First-principles data

trigonal Ba₈Ru₇O₂₄ in No. 156 by r2SCAN meta-GGA → compression modulus 122 GPa
orthorhombic Ba₃AlAs₃ in No. 64 by r2SCAN+rVV10 → compression modulus 42 GPa
tetragonal Mg₄Zn₂As₂Te₃ in No. 119 by r2SCAN+rVV10 → compression modulus 47 GPa
monoclinic NiIn in No. 12 by r2SCAN meta-GGA → compression modulus 115 GPa
Ge in P6122 by r2SCAN+rVV10 → compression modulus 67 GPa [experimental value: Ge (diamond, Fd-3m): bulk modulus 75 GPa (single crystal, adiabatic)]
monoclinic YCuO₂ in No. 11 by r2SCAN+U → compression modulus 112 GPa
cubic Ir₈Zn₄GaSi₃ in No. 221 by r2SCAN meta-GGA → compression modulus 265 GPa
tetragonal Sr₄Ti₃GeO₁₂ in No. 123 by r2SCAN meta-GGA → compression modulus 190 GPa
cubic ThPtGe in No. 216 by r2SCAN meta-GGA → compression modulus 123 GPa
orthorhombic Cs₂GeCl₄ in No. 18 by r2SCAN+rVV10 → compression modulus 13 GPa
rhombohedral NaLi₂In₃Rh₄F₂₄ in No. 148 by r2SCAN meta-GGA → compression modulus 48 GPa
monoclinic K₂ZnZrSeS₃ in No. 8 by r2SCAN meta-GGA → compression modulus 42 GPa
triclinic Bi₈Al₂CrSi₉O₃₆ in No. 1 by r2SCAN meta-GGA → compression modulus 53 GPa
hexagonal LiTiW₃Si₈N₁₆ in No. 194 by r2SCAN meta-GGA → compression modulus 116 GPa
monoclinic Cs₂RuIr₇Te₁₆ in No. 6 by r2SCAN+rVV10 → compression modulus 77 GPa
tetragonal MgCo₂O₄ in No. 91 by r2SCAN+U → compression modulus 195 GPa